When an F-decorated O vacancy near the Al2O3 interface on the As-terminated In0.5Ga0.5As(001) surface (5.2 Å into the amorphous Al2O3 from interface 1, the upper As-terminated (001) face of In0.5Ga0.5As against Al2O3) is calculated with HSE06 (remark: one site in one model; a lower structure may be missing; not checked against measurements), the E_bind(F) referenced to F interstitial 4.9 Å deep in a-Al2O3, EF = EV of In0.5Ga0.5As, positive for binding is 1.68 eV, the Eb,F (positive if bound) w.r.t. interstitial F 4.9 Å into amorphous Al2O3 at EF = In0.5Ga0.5As mid-gap is 1.68 eV and the F binding energy, EF at the bottom of the In0.5Ga0.5As conduction band, reference interstitial F 4.9 Å into amorphous Al2O3, positive when bound is 1.68 eV.